Ag2HgPbTe4 (I-42m) | DFT-PBEsol | calculated energy band gap 0.00 eV
Nb4Au (Fmmm) | DFT-PBEsol (remark: without LO-TO splitting) | maximum zone-center phonon frequency (no LO-TO splitting) 209 cm^-1
La2LuO3 (P-3m1) | TM | D(E) averaged from about 0.2 eV below to about 0.2 eV above EF 0.463 states/eV per atom
WRu3 (P63/mmc) | DFT-r2SCAN | volume 14.0 Å³ per atom
ScIn2N3 (P3m1) | LAK (remark: doubtful: it includes the strain energy of another functional's geometry) | ΔHf -0.72 eV atom⁻¹
GaAl2As3 (I-4m2) | WC | volume 23.2 Å³ per atom
Lu2Nb2S3O5 (P1) | DFT-r2SCAN | ΔHf -2.59 eV atom⁻¹
LaMo2Ga2C (P4/mmm), in the LaMo2Si2C lattice | DFT-r2SCAN | avg. NN distance rNN 2.318 Å | mean distance between the gallium site and the 5 closest atoms 2.575 Å
GaNbO4 (C2/m), biaxial ε∥ = +4.5%, (010) plane | DFT-HSE06 (remark: without LO-TO splitting) | maximum zone-center phonon frequency (no LO-TO splitting) 887 cm^-1
SrAgO2 (P4/mmm) | DFT (LDA) | ΔHf -1.79 eV atom⁻¹
Ba2AuP (Fm-3m) | DFT-PBEsol | volume 28.9 Å³ per atom
Mg2AgGaSe4 (I-42m) | DFT-PBEsol | effective mass of electrons 0.13 m_e